First-principles data

the reaction SiFI* → SiF* + I* on Si-terminated CoSi2(111) was studied in RPBE//rev-vdW-DF2 (remark: not checked against measurements), where its reaction energy with each species adsorbed separately equals -0.40 eV. the reaction Ta(NH3)Cl2* → Ta(NH2)Cl2* + H* on N-terminated ε-TaN(10-11) was studied in rev-vdW-DF2 (remark: this method puts whole depositions too far uphill), where its reaction energy with each species adsorbed separately equals -1.38 eV. CH3CH(CH3)NCCH* → CH3C(CH3)NCCH* + H* on Co/Si-terminated CoSi(100) was studied in rev-vdW-DF2 (remark: not checked against measurements), where its reaction energy with each species adsorbed separately equals 0.66 eV. The reaction GeH3* → GeH2* + H* (decomposition of an adsorbed fragment; the group's H moves to a surface Si atom that is three or more bonds from its site, and its Ge atom bonds to a surface Si atom that is two bonds from its site) at the two atoms of one dimer (Si-GeH3 and Si-H) on otherwise bare Si(001)-(2×1) strained +1.5% in plane (periodic surface cell, 2.44 nm²) was studied in HSE06-D3(BJ)//r2SCAN+rVV10 (remark: not checked against measurements), where its energy of reaction equals -0.93 eV. Within ωB97M-V//r2SCAN+rVV10, the reaction O-H* + HfCp(NMe2)3 → O-Hf(C5H5)(NMe2)2* + HNMe2 (HfCp(NMe2)3 = (cyclopentadienyl)tris(dimethylamido)hafnium) at a full inhibitor layer of ethanethiol (bound by EtSH + OH* → C2H5S* + H2O; 3.3 per nm²), less one molecule per cell, on amorphous HfO2 with 6.7 OH per nm² (1.19 nm² cell) (remark: not checked against measurements; a spectator ligand has slipped on or left its metal; one patch of a glass that a learned potential made) is found to have a ΔE_rxn (separated reactants → adsorbed products) of -1.10 eV. the reaction RuO(C2H4)F3* → RuOF3* + C2H4* on Ru(0001) was studied in rev-vdW-DF2 (remark: this method puts whole depositions too far uphill), where its reaction energy with each species adsorbed separately equals -0.43 eV. Within rev-vdW-DF2, the surface step CH3CHO(ads) → CH3CO(ads) + H(ads) on CsCl-structured RuSi(110) with mixed Ru/Si termination (remark: not checked against measurements) is found to have a reaction energy with each species adsorbed separately of -0.16 eV. The reaction O-H* + MoOF4 → O-MoF4(OH)* on amorphous SiO2 with 4.1 OH per nm² (1.45 nm² cell) was studied in optB88-vdW//r2SCAN+rVV10 (remark: not checked against measurements; one patch of a glass that a learned potential made; the slab has a lower form), where its ΔE_rxn (separated reactants → adsorbed products) equals -0.40 eV. Within r2SCAN+rVV10//rev-vdW-DF2, the reaction Ni(tmeda)Cl2* + H* → Ni(tmeda)Cl* + HCl* on Ni/Si-terminated NiSi(111) (tmeda: tetramethylethylenediamine) (remark: this method puts whole depositions too far uphill) is found to have a reaction energy with each species adsorbed separately of 0.16 eV. H2O* → OH* + H* on Mo(110) was studied in rev-vdW-DF2 (remark: not checked against measurements), where its reaction energy with each species adsorbed separately equals -1.43 eV. The reaction SiH3(NiPr2) → SiH2(NiPr2)* + H* (SiH3(NiPr2) = (diisopropylamino)silane) at a full inhibitor layer of butanethiol (bound by BuSH → C4H9* + S* + ½ H2; 2.7 per nm²) on bare W(110) (1.48 nm² cell) was studied in r2SCAN+rVV10 (remark: not checked against measurements; the inhibitors move aside, over an unknown barrier), where its ΔE_rxn (separated reactants → adsorbed products) equals -2.37 eV. Within optB88-vdW//rev-vdW-DF2, Ti(HI)NI2(a) → TiNI2(a) + HI(a), TiN(100), N/Ti termination (remark: this method puts whole depositions too far uphill; a bond is so stretched that an adsorbate may be little more than its pieces) is found to have a reaction energy with each species adsorbed separately of 0.09 eV. Within r2SCAN+rVV10//rev-vdW-DF2, the reaction Al(CH3CH(CH2)CH3)(acac)* → Al(acac)* + CH3CH(CH2)CH3* on Al-terminated θ-CuAl2(001) (acac: acetylacetonate) (remark: this method puts whole depositions too far uphill; the surface itself rearranges) is found to have a reaction energy with each species adsorbed separately of 0.94 eV. The reaction O-H* + MoO2Cl2 → O-MoO2Cl* + HCl at a full inhibitor layer of CF3C2H4SH (bound by CF3C2H4SH + OH* → C3H4SF3* + H2O; 2.7 per nm²), less one molecule per cell, on amorphous Al2O3 surface with an OH density of 7.2 nm⁻² (simulation cell cross-section 1.11 nm²) was studied in rev-vdW-DF2//r2SCAN+rVV10 (remark: not checked against measurements; one patch of a glass that a learned potential made; the slab has a lower form), where its ΔE_rxn (separated reactants → adsorbed products) equals -0.56 eV and its overall reaction energy, separated reactants to separated products equals -0.29 eV. Within PBE0-D3(BJ) on r2SCAN+rVV10 geometries, the reaction Si-H + H2O → Si-OH + H2 of one molecule with one Si-H bond in silicon-rich hydrogenated amorphous silicon nitride (SiN:H) with 13% H (modelled as Si52N56H16) (at one 1.48 Å bond picked as typical, with the attacked Si bonded to 1 H, 2 N and 1 Si, and the leaving H to 1 Si) (remark: the same calculation in r2SCAN+rVV10 missed its lab check on reaction energies; the glass is a bond-switching model) is found to have a reaction energy E_rxn (w.r.t. the isolated molecule and bare glass, by-product outgassed, negative if downhill) of -0.89 eV. Within rev-vdW-DF2, the reaction Ni(tmeda)Cl2* + SiI3* → Ni(tmeda)Cl* + SiClI3* on Ni-terminated δ-Ni2Si(100) (axes b < a < c) (tmeda: tetramethylethylenediamine) (remark: this method puts whole depositions too far uphill) is found to have a reaction energy with each species adsorbed separately of 0.10 eV. Within RPBE//r2SCAN+rVV10, the etch step (*Ge)GeCl3 → *GeCl + GeCl2(g) (GeCl2 leaving; once the site has reacted with 2 HCl) on Ge(111), with one Cl on each top Ge atom (1.25 nm² cell) (remark: r2SCAN+rVV10 missed its lab check on desorption; includes the strain of a crowded layer) is found to have an E_rxn to the isolated products of -1.59 eV and a desorption energy (E_des) of the gas-phase product of -0.17 eV. *CH3C(CH3)C(CH3)CH3 → *CH3C(CH2)C(CH3)CH3 + *H on RuAl(100) (Al-terminated) was studied in r2SCAN+rVV10//rev-vdW-DF2 (remark: not checked against measurements), where its reaction energy with each species adsorbed separately equals -0.37 eV. Within r2SCAN+rVV10//rev-vdW-DF2, the reaction Al(CH3)3* → Al(CH3)2* + CH3* on Al/Sc-terminated Al3Sc(111) (remark: this method puts whole depositions too far uphill) is found to have a reaction energy with each species adsorbed separately of -0.42 eV. the reaction Ir(Me-amd)(CO)* → Ir(CO)* + Me-amd* on Ir(111) (Me-amd: N,N'-dimethylacetamidinate) was studied in rev-vdW-DF2 (remark: this method puts whole depositions too far uphill), where its reaction energy with each species adsorbed separately equals 0.19 eV. The reaction Ta(NMe2)5 → C10H29N5Ta* + H* (by C-H scission; Ta(NMe2)5 = pentakis(dimethylamido)tantalum) at a full inhibitor layer of acetylacetone (enol) (bound by Hacac → C5H7O2* + ½ H2; 2.7 per nm²), less one molecule per cell, on pristine Cu(111) (simulation cell cross-section 1.48 nm²) was studied in rev-vdW-DF2//r2SCAN+rVV10 (remark: not checked against measurements; a product has no bond to the surface, and might desorb; the inhibitors move aside, over an unknown barrier), where its ΔE_rxn (separated reactants → adsorbed products) equals -0.38 eV. the reaction TiBr* → Ti* + Br* on Al-terminated γ-TiAl(110) was studied in RPBE//rev-vdW-DF2 (remark: this method puts whole depositions too far uphill), where its reaction energy with each species adsorbed separately equals 0.90 eV. the reaction Mo(cyclo[CCHCHCHCHCH])(C6H6)* → Mo(C6H6)* + cyclo[CCHCHCHCHCH]* on Mo/N-terminated β-Mo2N(001) was studied in r2SCAN+rVV10//rev-vdW-DF2 (remark: this method puts whole depositions too far uphill), where its reaction energy with each species adsorbed separately equals 0.92 eV. Within optB88-vdW//rev-vdW-DF2, Rh(CH2CHCH2)(CH2CHCH)(a) → Rh(CH2CHCH2)(a) + CH2CHCH(a), RhAl(110), Al/Rh termination (remark: this method puts whole depositions too far uphill) is found to have a reaction energy with each species adsorbed separately of 1.07 eV. Within optB88-vdW//rev-vdW-DF2, the reaction Ta((CH3)3CN)(N(CH3)2)3* → Ta((CH3)3CN)(N(CH3)2)2* + N(CH3)2* on Si-terminated TaSi2(10-12) (remark: this method puts whole depositions too far uphill) is found to have a reaction energy with each species adsorbed separately of -1.40 eV. Within r2SCAN+rVV10//rev-vdW-DF2, the surface step MoF6* + SiI3* → MoF5* + SiFI3* on the silicon-terminated (112) face of tetragonal MoSi2 (remark: this method puts whole depositions too far uphill; an adsorbate has partly split) is found to have a reaction energy with each species adsorbed separately of -0.92 eV. Within optB88-vdW//rev-vdW-DF2, the cleavage of one H atom from adsorbed CHCCHCC to form CCCHCC* and H* on the Sc/Si termination of ScSi(010) (axes chosen so that c < a < b) (remark: not checked against measurements) is found to have a reaction energy with each species adsorbed separately of 0.01 eV. the reaction TiCl* → Ti* + Cl* on Si-terminated C54-TiSi2(111) was studied in rev-vdW-DF2 (remark: this method puts whole depositions too far uphill), where its reaction energy with each species adsorbed separately equals 1.13 eV. cyclo[C(CHC)CCHCHCH]_ad + O_ad → cyclo[C(CHC)CCCHCH]_ad + OH_ad on the (211) surface of Rh was studied in rev-vdW-DF2 (remark: not checked against measurements), where its reaction energy with each species adsorbed separately equals -0.01 eV. The reaction Si-O + HF → Si-F + H-O of one molecule with one Si-O bond in amorphous Si4O5N2 (at one 1.62 Å bond picked as typical, with the attacked Si bonded to 4 O, and the leaving O to 2 Si at an angle of 131° to the bond) was studied in r2SCAN+rVV10 (remark: this method missed its lab check on reaction energies; a learned potential made the glass), where its ΔE_rxn (vs. free molecule + empty glass, negative = favourable) equals 0.18 eV. The reaction C2H5* → H* + C2H4(g) (β-hydride elimination; the group's β H atom goes to the C atom that bore the alkyl) at two neighbouring top atoms (C-C2H5 and C-H) on 4H-polytype SiC(000-1) otherwise covered by H (periodic surface cell, 0.98 nm²) was studied in RPBE//r2SCAN+rVV10 (remark: not checked against measurements), where its energy of reaction to the separated products equals 0.18 eV, its ΔE(ads. products), pre-desorption reaction energy equals 0.28 eV and its E_des of the gaseous product equals -0.09 eV. the reaction CH3CH(CH3)NCHCNC(CH2)CH3* + O* → CH3CH(CH3)NCHCNC(CH2)CH2* + OH* on Ni(111) was studied in RPBE//rev-vdW-DF2 (remark: not checked against measurements), where its reaction energy with each species adsorbed separately equals 0.20 eV.